Computed values

AgCu2FrSe2 (space group No. 12) | r2SCAN+rVV10 | V/N 30.8 Å³ per atom
Nb11W5 (space group No. 221) | r2SCAN meta-GGA | average Bader volume of Nb 15.7 Å^3 | average Bader volume of W 20.6 Å^3
C13H14ClN3O2 (space group No. 4) | r2SCAN+rVV10 shifted to the HSE06 gap | n(0) 1.74 | clamped-ion dielectric permittivity ε(∞) 3.04 | 589 nm refractive index 1.79 | optical birefringence (λ → ∞) 0.239 | birefringence at a wavelength of 589 nm 0.272 | V_d 24
Ba4CuO12Sb3 (space group No. 229) | r2SCAN meta-GGA | per-atom electron population of the occupied Sb(5p) states 1.1 | centre of gravity of the occupied Sb 5p states with respect to the Fermi energy -6.48 eV | per-atom electron population of the occupied O(2p) states 5.1 | centre of gravity of the occupied O 2p states with respect to the Fermi energy -3.92 eV
Pt6ScY (space group No. 123) | r2SCAN meta-GGA | yttrium 4d density of states at the Fermi energy per eV per yttrium atom 0.25 | scandium 3d density of states at the Fermi energy per eV per scandium atom 0.26 | platinum 5d density of states at the Fermi energy per eV per platinum atom 0.76
Ca2ScPd5Zn2 (space group P4/mbm) | r2SCAN meta-GGA | calcium 3d density of states at the Fermi energy per eV per calcium atom 0.32 | scandium 3d density of states at the Fermi energy per eV per scandium atom 0.65 | palladium 4d density of states at the Fermi energy per eV per palladium atom 0.14 | zinc 3d density of states at the Fermi energy per eV per zinc atom 0.006
Rb2SiP4O13 (space group P-1) | r2SCAN meta-GGA | effective mass of electrons (16° from the normal to the a–c plane) 0.50 m_0 | m_e* at 19° from c 0.53 m_0 | electron m* at 4° relative to the a axis 0.55 m_0
AcTe4Tl5 (space group No. 12) | r2SCAN+rVV10 | energy above the hull (EAH) 47 meV/atom | atomisation energy per atom 3.26 eV per atom | mass density 8.12 g/cm3 | formation energy per atom including spin-orbit coupling -0.648 eV per atom
AgIn6Sn (space group P-1) | r2SCAN meta-GGA | C24 6.5 GPa | C25 -1.8 GPa | C26 0.3 GPa | C34 1.5 GPa | C35 -1.2 GPa | C36 0.1 GPa
HMgPd3 (space group No. 221) | r2SCAN meta-GGA | nearest-neighbour Pd–H distance 1.99 Å | nearest-neighbour Mg–Pd distance 2.82 Å
C13H15ClN2O (space group No. 4) | r2SCAN + SOC | SOC-corrected r2SCAN band gap 2.76 eV
IrMg3Ru2Sn3 (space group No. 189) | r2SCAN meta-GGA | unscreened Drude ħω_p 3.74 eV | smallest principal value of unscreened ħω_p 3.16 eV | position of the lowest plasmon resonance 16.84 eV | plasmonic figure of merit −ε′/ε″ at 633 nm 0.04 | solar absorptance at zero transmittance 46 % | visible light transmittance of a 10 nm film 36 %
CsMgSbTe3 (space group No. 36) | HSE06 hybrid DFT | calculated E_g (direct) 1.14 eV | calculated band gap including spin-orbit coupling 0.90 eV | calculated direct band gap with SOC 1.06 eV
Al2CaPd2 (space group No. 139) | r2SCAN meta-GGA | unscreened Drude ħω_p 5.89 eV | smallest principal value of unscreened ħω_p 4.02 eV | position of the lowest plasmon resonance 11.73 eV | plasmonic figure of merit −ε′/ε″ at 633 nm 2.3 | solar absorptance at zero transmittance 21 % | visible light transmittance of a 10 nm film 44 %
Nd2TiO5 (space group Pnma) | r2SCAN meta-GGA | hole effective mass along b 1.8 m_0 | c-axis hole mass m_h,c 1.9 m_0
SrNiReO6 (space group C2) | r2SCAN+U | V/N 13.3 Å³ per atom
AuSiTe (space group No. 62) | r2SCAN+rVV10 | resistivity–mean free path product along the worst axis 200 ×10⁻¹⁶ Ω m²
AgCl5CuRb (space group No. 15) | r2SCAN+U+rVV10 | mean Bader effective charge Q_B of Rb 0.87 e | mean Bader effective charge Q_B of Ag 0.85 e | mean Bader effective charge Q_B of Cu 0.97 e | mean Bader effective charge Q_B of Cl -0.54 e
Ta2Te (space group P4/nmm) | HSE06 hybrid DFT | calculated E_g 0.00 eV
Pd3CuZn12 (space group P4/mmm) | r2SCAN meta-GGA | resistivity–mean free path product along the worst axis 10.0 ×10⁻¹⁶ Ω m²
SSeSi (space group No. 46) | r2SCAN+rVV10 | magnitude of e²qQ/h at the S site 21.3 MHz | highest nuclear quadrupole resonance frequency of sulfur 11.5 MHz
F6IrSr (space group No. 12) | r2SCAN meta-GGA | mean Bader effective charge Q_B of Sr 1.78 e | mean Bader effective charge Q_B of Ir 2.16 e | mean Bader effective charge Q_B of F -0.66 e
MgGaAlSe4 (space group I-4) | r2SCAN+rVV10 | electron density-of-states effective mass 0.25 m_0 | effective density of states at the conduction band edge at room temperature 3.2e+18 cm^-3 | gap to the next-higher conduction band 0.54 eV | hole eff. mass 1.6 m_0 | hole DOS effective mass 8.3 m_0 | effective density of states in the valence band at room temperature 6e+20 cm^-3
AlCoY4 (space group No. 216) | r2SCAN meta-GGA | nearest-neighbour Y–Co distance 2.75 Å | Al–Al nearest-neighbor distance 2.91 Å | nearest-neighbour Y–Al distance 3.28 Å